Simulation summary

1. Hg$_3$Ca$_5$ in I4/mcm: r2SCAN density 5.43 g/cm³, energy above competing phases 8 meV/atom, cohesive energy 1.96 eV/atom, states at Fermi level 0.80 per eV per atom
2. tetragonal Mo2B in I4/mcm: r2SCAN density 9.24 g/cm³, energy above competing phases 24 meV/atom, cohesive energy 6.14 eV/atom, states at Fermi level 0.66 per eV per atom [experimental value: density 9.26 g/cm³ (tetragonal)]
3. NiHf$_3$C in Cmcm: r2SCAN density 12.56 g/cm³, energy above competing phases 10 meV/atom, cohesive energy 6.93 eV/atom, states at Fermi level 0.62 per eV per atom
4. Ir$_5$Mg$_2$SiB$_2$ in P4/mbm: r2SCAN density 13.95 g/cm³, energy above competing phases -87 meV/atom, cohesive energy 6.26 eV/atom, states at Fermi level 0.12 per eV per atom